First-principles data

## LiTaWO6 (R3, no. 146)
DFT (r2SCAN) results
electronic contribution to the dielectric constant: 5.10
lowest zone-center optical phonon frequency: 118 1/cm
wavenumber of the highest vibrational mode at the Brillouin zone center with TO–LO splitting: 995 1/cm
average polar-mode frequency ⟨ω⟩: 151 1/cm

## AgInS2 (R-3m, no. 166)
r2SCAN+rVV10 results
net magnetization: 0.00 Bohr magnetons per atom

## V4MoO13 (P1, no. 1)
DFT (r2SCAN) results
volume per atom: 13.0 Å^3/atom

## CuAu-ordered CuAlSe2
hybrid DFT (HSE06) results
calculated E_g: 1.90 eV
expt.: CuAlSe2 (chalcopyrite, I-42d): band gap 2.67 eV

## Na2PdCl6 (P-31m, no. 162)
hybrid DFT (HSE06) results
calculated E_g: 2.23 eV

## Sr2ZnWN4 (P2_1/m, no. 11)
hybrid DFT (HSE06) results
calculated E_g: 2.87 eV

## NaMgPO4 (P21)
r2SCAN+rVV10 results
mass density: 2.62 g cm⁻³
energy above the lowest-energy combination of other phases: 60 meV per atom
energy of cohesion: 5.24 eV/atom

## LiSmSe2 (R-3m), carriers: both
PBEsol, with HSE06's band energies results
DOS effective mass m*_d of electrons with HSE06 band energies: 1.03 m₀
hole mobility μ_h along the most favorable axis, calculated with full matrix elements: 50 cm² V⁻¹ s⁻¹
basal-plane hole mobility (tetragonal, trigonal or hexagonal crystal): 13 cm² V⁻¹ s⁻¹
mobility of holes in the c direction for tetragonal, trigonal or hexagonal symmetry: 50 cm² V⁻¹ s⁻¹
product of the hole mobility and the 3/2 power of the relative DOS effective mass: 34 cm² V⁻¹ s⁻¹
momentum relaxation time τ_m for holes: 10 fs